Computed values

- Zr5TaSi4 (space group P4/m): r²SCAN elastic stiffness constant C11 308 GPa, elastic stiffness constant C12 71.3 GPa, elastic stiffness constant C13 95.1 GPa, elastic stiffness constant C33 218 GPa, elastic stiffness constant C44 120 GPa, elastic stiffness constant C66 96.8 GPa
- Mn2Ni5Si (space group Pbam): r²SCAN μ_Mn 3.60 μB, μ_Si -0.06 μB